Simulation summary

r²SCAN gives Ca2ZnO3 in P21/m a mean electron mass of 0.38 electron masses.
HSE06 predicts that rhombohedral ordered MgS0.25Se0.75 in No. 160 has a calculated band gap of 3.7 eV.
TASK gives tetragonal sodium tetraselenoantimonate in No. 121 a calculated smallest direct gap of 2.644 eV.
LDA gives trigonal Hf2TiSe4Te2 in No. 156 (sheared by +2.25% between the [11-20] and [0001] axes) a density of states within about 0.2 eV of the Fermi level of 0.271 states/eV per atom.
PET-OMat-S (machine-learned potential) gives NbTiSi in P-62m a volume of 16 Å³ per atom.
PET-MAD-S 1.6 (machine-learned potential) predicts that tetragonal AuPd2In3 in No. 123 has a lowest optical phonon at the zone centre (negative if imaginary) of 42.17 cm⁻¹.
HSE06 predicts that tetragonal Ba2GaNbO6 in No. 139 (using the Sr2GaNbO6 cell parameters) has a lowest optical phonon at the zone centre (negative if imaginary) of 143.4 cm⁻¹.
PBEsol gives trigonal Al3BN2P2 in No. 156 a volume of 13 Å³ per atom.
PBEsol gives hexagonal Cs2Ag2SeTe in No. 187 (remark: without LO-TO splitting) a top optical phonon of 162 cm⁻¹.
rVV10 gives monoclinic VMoS4 in No. 6 (using the ZrMoS4 cell parameters) a lowest optical phonon at the zone centre (negative if imaginary) of 140.2 cm⁻¹.
r²SCAN predicts that VRuO4 in Cmmm has a volume of 10 Å³ per atom.
SevenNet-0 (machine-learned potential) gives tetragonal Co2PtPd in No. 123 an elastic constant C44 of 83.29 GPa, a Poisson's ratio (Hill average) of 0.346, a longitudinal speed of sound in a polycrystal of 4.647 km/s, a transverse speed of sound in a polycrystal of 2.253 km/s and an elastic Debye temperature of 316.7 K.
PBEsol predicts that BeGeAs2 in I-42d has an energy of formation of -0.2 eV per atom.
LDA gives FrNa2AsS4 in I-42m an energy of formation of -0.9 eV per atom.
r²SCAN gives CdZn2In2O6 in R3m (+3% biaxial strain in the (11-20) plane) (remark: without LO-TO splitting) a top optical phonon of 697 cm⁻¹.
r²SCAN predicts that triclinic InGaAs2O8 in No. 2 (using the InGaSb2O8 cell parameters) (remark: without LO-TO splitting) has a top optical phonon of 659 cm⁻¹.
HSE06 predicts that monoclinic AuAlS2 in No. 15 (+1.5% (001) biaxial strain) has a calculated band gap of 1.6 eV.
PBEsol gives rhombohedral RbCrF6 in No. 148 (-2.4% (0001) biaxial strain) (remark: without LO-TO splitting) a top optical phonon of 653 cm⁻¹.
TM predicts that tetragonal CaMgCu in No. 107 has an energy of formation of 0.0 eV per atom.
r²SCAN predicts that tetragonal ordered Zr0.2Ti0.8C in No. 87 has a density of states within about 0.2 eV of the Fermi level of 0.128 states/eV per atom.
HSE12 predicts that BeZn2CdSeTe3 in Pm (at 2 GPa) has a volume of 26 Å³ per atom.
PET-OMat-S (machine-learned potential) predicts that tetragonal Zn3TeN4 in No. 121 has an energy of formation of 0.2 eV per atom.
TM gives tetragonal iron digermanide in No. 140 (-1.6% uniaxial deformation along [001]) a net moment of 0.4 μB per atom.
r²SCAN gives trigonal Ga2AlBP4 in No. 156 (remark: without LO-TO splitting) a top optical phonon of 694 cm⁻¹.
PBEsol predicts that rhombohedral TiSn3C4 in No. 160 (remark: without LO-TO splitting) has a top optical phonon of 713 cm⁻¹.
HSE06 predicts that tetragonal MoPt2Al in No. 123 has a volume of 15 Å³ per atom.
r²SCAN gives trigonal GeSi2 in No. 164 (+3% (0001) biaxial strain) a volume of 22 Å³ per atom.
r²SCAN gives hexagonal Pt3Cu in No. 194 a resistivity from phonons at 300 K (in the basal plane) of 13.74 μΩ cm, a resistivity from phonons at 300 K (along c) of 13.41 μΩ cm, an electron-phonon coupling constant λ of 0.473 and an electrons' mean free path at 300 K of 5.677 nm.
r²SCAN gives hexagonal cuprous cyanide in No. 183 a calculated band gap of 1.8 eV.
PBEsol gives cubic Mg6SiO8 in No. 225 a bulk modulus of 150 GPa.
vdW-DF2 gives tetragonal RbKPb2Sb2 in No. 99 a volume of 44 Å³ per atom.
PBEsol predicts that SrBeSbH in P3m1 (+1.5% uniaxial strain along [0001]) (remark: without LO-TO splitting) has a top optical phonon of 1450 cm⁻¹.